First-principles data

Compound; Symmetry; Case; Theory; Result
ordered SnS1.5Se0.5; -; two-dimensional structure; DFT (LDA); "a 3.659 angstrom; lattice parameter b 6.332 angstrom; ⟨d_NN⟩ 2.577 angstrom; vertical height h between the lowest and highest atoms 3.083 angstrom"
ordered Hf0.5Ti0.5Ge0.5Si0.5O4; I-4m2; under 10 GPa pressure; DFT-PBEsol; "a 6.365 angstrom; unit cell dimension c 6.117 angstrom; ρ 6.098 g cm⁻³; ⟨d_NN⟩ 1.754 angstrom; shortest bond length from Ti to its first coordination sphere 1.764 angstrom; d_max from Ti to its first coordination shell 1.764 angstrom"
cobalt palladium nickel germanide CoPdNi2Ge4; Pm; +1.5% [100] uniaxial strain; DFT-PBEsol; "a 5.552 angstrom; lattice parameter b 3.322 angstrom; unit cell dimension c 5.930 angstrom; ρ 8.703 g cm⁻³; ⟨d_NN⟩ 2.350 angstrom; shortest bond length from Pd to its first coordination sphere 2.412 angstrom"
GeSi2O6; C222; +1% [001] uniaxial strain; DFT-PBEsol; "a 5.124 angstrom; lattice parameter b 9.004 angstrom; unit cell dimension c 5.725 angstrom; ρ 2.826 g cm⁻³; ⟨d_NN⟩ 1.631 angstrom; shortest bond length from O to its first coordination sphere 1.616 angstrom"
MnPd3O4; Pm-3n; -; PBE+U; a 5.767 angstrom
In3GaP4; Amm2; -; DFT-PBEsol; "a 4.078 angstrom; lattice parameter b 8.161 angstrom; unit cell dimension c 11.55 angstrom; ρ 4.650 g cm⁻³; ⟨d_NN⟩ 2.453 angstrom; shortest bond length from Ga to its first coordination sphere 2.389 angstrom"
ordered Mg0.5Zn0.5SnO3; R3; under 8 GPa pressure; DFT-PBEsol; "a 5.232 angstrom; unit cell dimension c 13.78 angstrom; ρ 6.455 g cm⁻³; ⟨d_NN⟩ 2.010 angstrom; shortest bond length from Mg to its first coordination sphere 2.014 angstrom; d_max from Mg to its first coordination shell 2.133 angstrom"
ordered W0.25Mo0.75Se2; Pmm2; -; rev-vdW-DF2; "a 3.302 angstrom; lattice parameter b 13.08 angstrom; unit cell dimension c 5.720 angstrom; ρ 7.417 g cm⁻³; ⟨d_NN⟩ 2.538 angstrom"
lead cadmium sulfide Pb3CdS4; Pmmm; -; DFT-r2SCAN; "a 4.110 angstrom; lattice parameter b 5.889 angstrom; unit cell dimension c 8.289 angstrom; ρ 7.136 g cm⁻³; ⟨d_NN⟩ 2.861 angstrom; shortest bond length from Cd to its first coordination sphere 2.785 angstrom"
molybdenum platinum nickel silicide Mo2Pt4NiSi5; Pm; +2% [001] uniaxial strain; DFT-r2SCAN; "a 5.477 angstrom; lattice parameter b 3.380 angstrom; unit cell dimension c 9.565 angstrom; ρ 10.99 g cm⁻³; ⟨d_NN⟩ 2.423 angstrom; shortest bond length from Mo to its first coordination sphere 2.474 angstrom"
ScGe2SbTe5; P3m1; -; rev-vdW-DF2; "a 4.215 angstrom; unit cell dimension c 17.05 angstrom; ρ 6.014 g cm⁻³; ⟨d_NN⟩ 2.929 angstrom; shortest bond length from Sb to its first coordination sphere 2.973 angstrom; d_max from Sb to its first coordination shell 3.269 angstrom"
zirconium rhodium bismuth antimonide Zr2Rh2BiSb; R3m; -; DFT-PBE; "a 4.510 angstrom; unit cell dimension c 22.16 angstrom; ρ 9.177 g cm⁻³; ⟨d_NN⟩ 2.730 angstrom; shortest bond length from Bi to its first coordination sphere 2.784 angstrom; d_max from Bi to its first coordination shell 2.806 angstrom"